Computed values

Calculations on monolayer PtTe2 on IrTe2 with r2SCAN+rVV10 yield a unrelaxed work of separation of 0.549 J/m², a spacing of 2.96 Å, a work function of the contact of 5.11 eV and a change of vacuum level on adding the sheet of -0.526 eV.